[r2SCAN+rVV10] LiAg2NbSe4 (P-42m): hydrostatic pressure coefficient of the energy gap = -54.8 meV/GPa, calculated dE_g/d ln V = 0.98 eV, calculated change in the smallest direct energy gap per unit volumetric strain = 0.78 eV, inverse volume compressibility = 17.8 GPa
[r2SCAN] SrCu₄Al₈ intermetallic (I4/mmm, #139): size of the Cu NMR quadrupolar coupling C_Q = 11.1 MHz, highest zero-field quadrupole resonance frequency of the Cu nuclei = 5.96 MHz
[r2SCAN] Cr4Ni (Fmmm): mean Bader atomic volume of chromium = 12.4 Å3, mean Bader atomic volume of nickel = 12.8 Å3
[r2SCAN] Ba₃Fe₂O₅Br₂ (I2₁3, #199): average spin moment per Fe atom including induced moments = 4.68 μ_B
[r2SCAN+rVV10] KHBr (C2/m, #12): ΔE_hull = 45 meV per atom, E_coh = 2.86 eV/atom, theoretical density = 2.33 g/cc
[r2SCAN+rVV10] Na3ThPa2Te6 (P-1): shortest Na–Te distance = 3.06 Å, shortest Pa–Te distance = 3.11 Å, shortest Th–Te distance = 3.13 Å
[r2SCAN+U] MgMn₂Fe₂(PO₄)₄ (P1, #1): average electron effective mass = 8.60 m_e
[r2SCAN] HfVCo (Imma): density of states at the Fermi energy including spin-orbit interaction = 0.71 per eV per atom, cohesive energy with SOC = 5.31 eV/atom
[r2SCAN] ScPd₄Sn intermetallic (C2/m, #12): plasma frequency = 4.11 eV, √⟨v_F²⟩ = 4.72 ×10⁵ m/s, electrical resistivity times electron MFP = 15.0 ×10⁻¹⁶ Ω m², lowest plasma frequency ω_p = 3.75 eV, plasma frequency along the direction where it is highest = 4.53 eV, ρλ product along the best axis = 12.5 ×10⁻¹⁶ Ω m²
[r2SCAN+rVV10 shifted to the HSE06 gap] C₁₄H₁₅N₃OS₂ (P1̄, #2): n(589 nm) at 32° from the a axis = 1.71, index of refraction at 589 nm for light polarized 37° from the c-axis = 1.97, n (λ = 589 nm, E at 39° to b) = 2.01
[r2SCAN] cobalt rhodium antimonide CoRhSb₂ (Pnnm, #58): maximum spin moment within an atomic sphere = 1.01 μ_B
[r2SCAN] DyNi₂Ga₃ intermetallic (P6/mmm, #191): enthalpy of formation = -0.6 eV/atom